{"compound": "AgInS2(110) (I-42d) covered by YSi2(10-10) (P6/mmm), coincidence cell 4", "method": "r²SCAN+rVV10 with HSE06 band edges", "remark": "this method failed a lab check: a barrier's change between two metals on one substrate", "electron barrier [eV]": -0.0798, "hole barrier [eV]": 1.53}
{"compound": "Y2MoO6(100) (C2/c)/GeS(001) (Pnma) interface", "method": "r²SCAN+rVV10 with HSE06 band edges", "valence offset (film less substrate) [eV]": -2.12, "conduction offset (film less substrate) [eV]": -0.473}
{"compound": "P63/mmc Tm(10-10) on F-43m GaAs(110)", "method": "r²SCAN+rVV10", "remark": "this method failed a lab check: work of separation", "work of separation [J/m²]": 2.64}
{"compound": "TiNiSn(110) (F-43m)/ZnGa2O4(110) (Fd-3m) interface", "method": "r²SCAN+rVV10 with HSE06 band edges", "valence offset (film less substrate) [eV]": 2.89, "conduction offset (film less substrate) [eV]": -0.930}
{"compound": "SrMg2Sb2(10-11) (P-3m1)/Si(110) (Fd-3m) interface", "method": "r²SCAN+rVV10 with HSE06 band edges", "valence offset (film less substrate) [eV]": 0.0185, "conduction offset (film less substrate) [eV]": 0.198}
{"compound": "Zr2InN(0001) (P63/mmc) on Cu2HgGeS4(001) (I-42m)", "method": "r²SCAN+rVV10", "shortest distance across [Å]": 2.48, "interface dipole [eV]": -0.420}
{"compound": "CdS(110) (F-43m)/BaTe(100) (Fm-3m) interface", "method": "r²SCAN+rVV10 with HSE06 band edges", "valence offset (film less substrate) [eV]": -0.875, "conduction offset (film less substrate) [eV]": -0.809}
{"compound": "InAs(110) (F-43m) covered by Ta5Si3(110) (I4/mcm)", "method": "r²SCAN+rVV10 with HSE06 band edges", "remark": "this method failed a lab check: a barrier's change between two metals on one substrate", "electron barrier [eV]": -0.478, "hole barrier [eV]": 0.769}
{"compound": "Xe(111) (Fm-3m) on Ge(111) (Fd-3m), coincidence cell 3", "method": "r²SCAN+rVV10", "work of separation [J/m²]": 0.157, "shortest distance across [Å]": 3.68, "interface dipole [eV]": -0.394}
{"compound": "junction between In0.625Ga0.375As0.875Sb0.125 and In0.375Al0.375Ga0.25As0.3125Sb0.6875, strained to In0.625Al0.375As (001)", "method": "HSE06+SOC", "electron barrier from the first layer into the second [eV]": 0.845, "hole barrier from the first layer into the second [eV]": -0.329, "calculated first layer's gap [eV]": 0.337, "calculated second layer's gap [eV]": 0.853}
{"compound": "W2B(211) (I4/mcm) on GeTe(100) (Fm-3m)", "method": "r²SCAN+rVV10", "shortest distance across [Å]": 2.14, "interface dipole [eV]": 0.661}
{"compound": "bilayer with Mo0.5W0.5S2 on top of WS2", "method": "r²SCAN+rVV10 with HSE06 band edges", "electron barrier from the lower sheet into the upper [eV]": -0.221}